Calculated properties

α-Al₂O₃ (0001) (hydroxylated, bridging OH: 15.3 nm⁻²), C atom (in a molecule with no bond to the surface; bonded to O and 2 C; one of 2 alike) of intact adsorbed 2,2,6,6-tetramethyl-3,5-heptanedione (enol), coverage 0.73 per nm²
functional: r2SCAN+rVV10
C-O bond distance: 1.25 Å
shortest C-C bond distance: 1.43 Å
maximum bond distance r_max(C–C): 1.53 Å
height h above the top non-H atom of the adsorbate-free slab: 3.3 Å

pristine W(110), C atom (in C3NiO3; bonded to O and Ni, and to 3 W of the surface; one of 2 alike) of the adsorbed product of the step Ni(CO)4 → Ni(CO)3* + CO*, coverage 0.88 per nm²
functional: r2SCAN+rVV10
remark: the product may have lower forms
C-O bond distance: 1.31 Å
C-Ni bond distance: 1.91 Å
shortest C–W_surf bond distance: 2.11 Å
d_max(C–W_surf): 2.37 Å
height h above the top non-H atom of the adsorbate-free slab: 1.5 Å

hydroxylated monoclinic HfO2(-111), with 2.3 terminal OH and 2.3 bridging OH per nm², C atom (bonded to O and Ru; one of 2 alike) of intact adsorbed RuCpEt(CO)2, coverage 0.76 per nm²
functional: r2SCAN+rVV10
C-O bond distance: 1.15 Å
C-Ru bond distance: 1.86 Å
height h above the top non-H atom of the adsorbate-free slab: 3.4 Å